First-principles data

Formula; Symmetry; System; Theory; Remark; Result
Au_4 cluster on a 1T-SnS2 monolayer; -; most stable structure located, not reacted with the substrate; r2SCAN+rVV10; this method missed its lab check; "formation energy per atom relative to the bulk metal 1.45 eV; E_bind per atom, free-atom reference (positive = stable) 2.37 eV; reaction energy for dissociation into adsorbed fragments of 2 and 2 atoms 1.47 eV"
amorphous In-Ga-Zn oxide (In:Ga:Zn = 1:3:2); -; "O atom (neighbours Ga at 1.84 Å (which has 3 O), Ga at 1.89 Å (4 O), Zn at 2.01 Å (4 O); 1.87 Å from the defect) at an O vacancy with one H 3.8 Å away (charge -1; as H on metal; the missing O was bonded to 3 Ga; the metals nearest to the vacant site are Ga at 1.4 Å, In at 2.1 Å, Zn at 2.4 Å, Ga at 3.3 Å and Ga at 3.4 Å)"; HSE06 on r2SCAN geometries; "such values missed their lab check; a learned potential made the glass; metals trap two of the electrons, and in HSE06 such forms are almost never as stable as charge +1; the sign means little, as η is near 1"; "electric quadrupole coupling constant C_Q of the O-17 nucleus 4.43 MHz; electric field gradient asymmetry parameter 0.94"
hydroxylated monoclinic ZrO2 (-111) facet with 4.5 μ-OH groups per nm²; -; O atom (bonded to C, and to Zr of the surface) of intact adsorbed benzaldehyde, areal coverage of 0.75 per square nanometer; r2SCAN+rVV10; a bond of the surface opens; "r(O-C) 1.33 Å; adsorbate–surface O–Zr bond length 2.08 Å; vertical distance above the highest heavy atom of the adsorbate-free surface 0.8 Å"
sapphire (aluminum(III) oxide); -; defect pair of carbon on the aluminum site and carbon on the aluminum site, charge +3, spin 1/2, about C1 symmetry, nucleus: Al with 6 O at 1.81 to 2.19 Å, 1.9 Å from the atom with the most spin; DD-PBE0 on HSE06 geometries; the isotropic part lacks core polarization; "a_iso(²⁷Al) -18.5 MHz; axial part b of the aluminum-27 hyperfine interaction (A∥ = A_iso + 2b) 1.15 MHz"
α-quartz silicon(IV) oxide; -; defect pair of hafnium on the silicon site and zirconium on the silicon site, charge -1, spin 1/2, about C1 symmetry, nucleus: Zr with 4 O at 1.97 to 2.00 Å, part of the defect and with the most spin; PBEsol on HSE06 geometries; "hardly checked against measurements for such a metal; a lower, rearranged state exists; much of the isotropic part may be the PAW potential's error; the isotropic part is numerically unsure by about 3 MHz; the orbital term is left out, and may be large; the isotropic part lacks core polarization"; isotropic component of the ⁹¹Zr hyperfine tensor -232 MHz
O-vacancy defect in a-In-Ga-Zn-O of metal composition In:Ga:Zn = 2:1:1 (atomic); -; -; HSE06 (relaxed in HSE06); "a learned potential made the glass; not checked against measurements; the RPA puts such levels lower in energy; some of its traps are shallow in r2SCAN, and may ionise in a larger cell"; site-to-site standard deviation of the +2/0 thermodynamic transition level, allowing any energy-lowering hop in each charge state 0.29 eV
disilicon dinitride oxide (Si2N2O); #36; defect pair of boron on the silicon site and antisite nitrogen on the oxygen sublattice, charge 0, spin 1, about C1 symmetry, nucleus: N with 1 B at 1.59 Å and 1 Si at 1.80 Å, part of the defect and with the most spin; HSE; -; p contribution to the site's PAW-sphere spin magnetisation 1.063 electrons
CH3CH2C(O)CHCCCH* + O* → CH2CH2C(O)CHCCCH* + OH* step on the (100) surface of Ir; -; -; rev-vdW-DF2; not checked against measurements; reaction energy at infinite separation of the adsorbed species -0.42 eV
gaseous AlMe(OEt); -; name: ethoxo(methyl)aluminium; binary-encounter-Bethe (BEB) theory on G0W0 levels//ωB97X-D3(BJ); this method missed its lab check; peak electron-impact total ionization cross section (TICS) 14.4 Å²
niobium trialuminide (NbAl3); #139; beryllium on the aluminum site, lowest-energy inequivalent site; PBEsol on r2SCAN geometries; not checked against measurements; Be impurity formation energy, referenced to bulk Be and bulk Al 0.72 eV
MoC; P-6m2; interstitial Ge; optB86b-vdW on r2SCAN geometries; "not checked against measurements; it pushes an atom of C off its site"; E_sol(Ge) vs. bulk Ge 6.96 eV
bare Rh(111); -; reaction CCTBA → CO* + C11H10Co2O5* (dissociative adsorption), 0.99 nm² cell; rev-vdW-DF2//r2SCAN+rVV10; "r2SCAN+rVV10 missed its lab check on barriers; its electronic state is in doubt; r2SCAN+rVV10's magnetism here may be an artefact"; "activation energy from the adsorbed state 0.07 eV; transition state energy with respect to the isolated reactants -4.06 eV"